{"compound": "rock-salt lithium fluoride", "system": "+0.8% isotropic strain within the (110) plane", "expt.": "unstrained LiF (NaCl structure, Fm-3m): band gap 13.6 eV", "method": "DFT-PBEsol", "calculated Eg^dir [eV]": 8.947}
{"compound": "SnGe2S6", "space_group": "Fdd2", "method": "DFT-PBEsol", "E_form [eV per atom]": -0.35}
{"compound": "ZrV3N4", "space_group": "I4/mmm", "method": "DFT-r2SCAN", "E_form [eV per atom]": -1.25}
{"compound": "tungsten digermanide", "space_group": "I4/mmm", "system": "+1.5% strain applied along the [100] axis", "method": "DFT-HSE06", "electronic DOS in a window of about ±0.2 eV centered on the Fermi energy [states/eV per atom]": 0.107, "energy difference ΔE with respect to the unstrained lattice [meV atom⁻¹]": 3.416, "σ (uniaxial, tension positive) [GPa]": 4.949}
{"compound": "BeCd2ZnS4", "space_group": "R3m", "method": "DFT-PBEsol", "calculated Eg^dir [eV]": 1.491}
{"compound": "CaLaRu2Sn2", "space_group": "P4mm", "method": "MACE-MPA-0 (machine-learned potential)", "elastic stiffness c44 [GPa]": 20.97, "Poisson's ratio from the Hill-averaged bulk and shear moduli": 0.288, "longitudinal sound speed in the polycrystalline material [km s⁻¹]": 3.778, "vt (polycrystal) [km s⁻¹]": 2.060, "elastic-constant Debye temperature TD [K]": 233.9}
{"compound": "Nb3IrPd2", "space_group": "P4/mmm", "method": "DFT-HSE06", "volume [Å³/atom]": 15.9}
{"compound": "La2PdCuGe2", "space_group": "P-6m2", "system": "+0.8% strain applied along the [1-100] axis", "method": "DFT-PBEsol", "remark": "without LO-TO splitting", "maximum zone-center phonon frequency (no LO-TO splitting) [cm^-1]": 231}
{"compound": "ordered In0.5Al1.5Ru", "space_group": "P4/mmm", "method": "DFT-PBEsol", "volume [Å³/atom]": 15.1}
{"compound": "Sc2ZrN3", "space_group": "Immm", "system": "-0.5% strain applied along the [010] axis", "method": "DFT-HSE06", "volume [Å³/atom]": 11.4}
{"compound": "Ir2NiPt2", "space_group": "R-3m", "method": "DFT (LDA)", "magnetic moment per atom [μB/atom]": 0.10}
{"compound": "CaPdAl6", "space_group": "P4/mmm", "method": "LAK", "volume [Å³/atom]": 19.4}
{"compound": "BaAg2Ge3", "space_group": "P6/mmm", "method": "DFT-PBEsol", "remark": "without LO-TO splitting", "maximum zone-center phonon frequency (no LO-TO splitting) [cm^-1]": 192}
{"compound": "Y2N", "space_group": "I41/amd", "method": "DFT-HSE06", "remark": "without LO-TO splitting", "maximum zone-center phonon frequency (no LO-TO splitting) [cm^-1]": 366}
{"compound": "Ca3AgIn2", "space_group": "P4/mmm", "method": "DFT (LDA)", "volume [Å³/atom]": 24.9}
{"compound": "Ca2MnO2Cl2", "space_group": "I4/mmm", "method": "rVV10", "calculated band gap Eg [eV]": 0.00}